First-principles data

formula & space group & theory & remark & result & observed \\
\hline
PbSb2Te4 & R-3m, #166 & HSE06 & - & computed band gap 0.41 eV & - \\
InAuTm & P-62m, #189 & r2SCAN & - & heat of formation -0.86 eV atom⁻¹ & - \\
Ba2TeS3 & Pmc21, #26 & r2SCAN+rVV10 & - & heat of formation -1.59 eV atom⁻¹ & - \\
FeNa2Cl2F4 & C2/m, #12 & r2SCAN+U & - & heat of formation -2.20 eV atom⁻¹ & - \\
NpIr2Si2 & I4/mmm & r2SCAN & the magnetic order is undecided & highest magnetic moment on any atom 3.62 μB; μ_0M_s 0.00 T; magnitude of the spin polarisation of the Fermi-level density of states 0.0 %; energetic preference for ferromagnetism over the lowest-lying alternative ordering -2 meV per magnetic atom & - \\
BiAc2O3Br3 & P21/m, #11 & r2SCAN & - & heat of formation -2.62 eV atom⁻¹ & - \\
Mn3Fe3O8 & R-3m & r2SCAN & - & average volume per atom 10.7 Å³/atom & - \\
CrVC2 & P63/mmc, #194 & r2SCAN & - & mass density 6.05 g/cm³; cohesion energy 6.01 eV atom⁻¹; total DOS at the Fermi energy 0.496 per eV per atom & - \\
CoTcO3 & C2/c & r2SCAN & - & computed minimum direct energy gap 0.87 eV & - \\
PdBaCl4 & P42/mmc, #131 & r2SCAN+rVV10 & - & magnetic moment 0.00 μB per atom & - \\
Sc2Mg3Si3O12 & P21/c, #14 & r2SCAN & - & optical dielectric constant calculated with r2SCAN 3.02 & - \\
chlorothionite K2CuSO4Cl2 & - & r2SCAN & - & computed minimum direct energy gap 1.56 eV & - \\
Li3InF6 & R3 & PBE & - & magnetic moment 0.00 μB per atom & - \\
PtEu2 & Pa-3, #205 & PBE & - & heat of formation -0.74 eV atom⁻¹ & - \\
AlAu3Cl6 & C2/m, #12 & HSE06 & - & computed band gap 3.12 eV & - \\
WKSbO6 & F-43m, #216 & r2SCAN & - & mass density 6.28 g/cm³; cohesion energy 5.11 eV atom⁻¹ & WKSbO6 (pyrochlore-related, Fd-3m): density 5.4886 g/cm³ (powder, calculated from X-ray cell) \\
Ca2Rb3F7 & I4/mmm, #139 & HSE06 & - & computed band gap 8.21 eV & - \\
BiAuBa2 & Fm-3m, #225 & r2SCAN+rVV10 & - & mass density 7.97 g/cm³; cohesion energy 3.73 eV atom⁻¹ & - \\
EuSiF6 & R-3, #148 & r2SCAN & - & mass density 4.48 g/cm³; ΔE vs. competing phases 35 meV/atom; cohesion energy 5.23 eV atom⁻¹ & - \\
CrPSe3 & R-3, #148 & r2SCAN+rVV10 & - & average volume per atom 21.8 Å³/atom & - \\
TaSbO4F2 & Imma, #74 & r2SCAN & - & computed band gap 3.23 eV & - \\
Ga3Au6Rh2 & I4/mmm, #139 & r2SCAN & - & magnetic moment 0.00 μB per atom & - \\
Mg2Ru5Sn3 & P63/mmc & r2SCAN & - & magnetic moment 0.00 μB per atom & - \\
PdUSb & P63mc, #186 & r2SCAN+rVV10 & - & average volume per atom 23.1 Å³/atom & - \\